tetragonal Mn2CoInC (P4/mmm) | r²SCAN | unscreened plasma energy of free electrons 3.67 eV | least unscreened plasma energy over polarisations 3.40 eV | lowest plasmon 15.05 eV | sunlight absorbed by an opaque piece 49 % | daylight through a 10 nm film 38 % | width of hyperbolic range 0.00 eV
rhombohedral Fe4Co3 (R3m) | r²SCAN + SOC | magnetic anisotropy constant -0.069 MJ/m³ | magnetic anisotropy energy -0.0049 meV per magnetic atom | spin magnetisation 2.43 T